First-principles data

- Mg2Pd4Ga3 (space group C2/m, No. 12), (113)-oriented surface, terminated by Mg2Pd4Ga3 over Mg2Pd4Ga3: DFT (r2SCAN) perpendicular relaxation of the outermost palladium atoms away from the slab's central plane -0.17 angstrom
- D022 VNi3 (space group I4/mmm, No. 139), (101)-oriented surface, terminated by a half-occupied layer of Ni over Ni and V: DFT (r2SCAN) perpendicular relaxation of the outermost nickel atoms away from the slab's central plane -0.12 angstrom
- K2NiF4-type Ca2GeO4 (space group I4/mmm, No. 139), (110)-oriented surface, terminated by a half-occupied layer of O over Ca2GeO2: DFT (r2SCAN) perpendicular relaxation of the outermost oxygen atoms away from the slab's central plane -0.23 angstrom
- Cs3SbS4·H2O (space group P21/c, No. 14), (001)-oriented surface, terminated by Cs over S: r2SCAN+rVV10 perpendicular relaxation of the outermost cesium atoms away from the slab's central plane -0.28 angstrom